Calculated properties

We ran DFT-PBE on the (110) zinc-blende aluminum phosphide surface (film thickness 15.5 Å) and found that its surface energy σ is 0.90 J/m². When the (100) surface of CsFe2SiAs (I4mm) (5.5 Å film) is calculated with DFT-PBE (remark: doubtful: it includes the strain energy of another functional's geometry), the surface energy σ is 0.75 J/m². When the (10-10) rhombohedral intermetallic MnCu surface (R-3m) (film thickness 5.6 Å) is calculated with PET-MAD-S 1.6 (machine-learned potential), the surface energy σ is 2.37 J/m². When the (10-10) C14 TaCo2 surface (film thickness 4.1 Å) is calculated with EAM (force field), the surface energy σ is 2.33 J/m². When the (001) tetragonal tungsten disilicide surface (film thickness 7.8 Å) is calculated with optB88-vdW (remark: doubtful: it includes the strain energy of another functional's geometry), the surface energy σ is 2.43 J/m². When the (10-10) surface of NiAs-type NiTe (P63/mmc) (10.3 Å film) is calculated with DFT-PBEsol, the surface energy σ is 0.61 J/m². We ran DFT-PBEsol on the (010) orthorhombic SiGeO4 surface (Cmmm) (film thickness 12.4 Å) (remark: doubtful: it includes the strain energy of another functional's geometry) and found that its surface energy σ is 1.11 J/m². We ran MACE-MPA-0 (machine-learned potential) on the (110) fct iron platinum surface (film thickness 7.6 Å) and found that its surface energy σ is 2.03 J/m².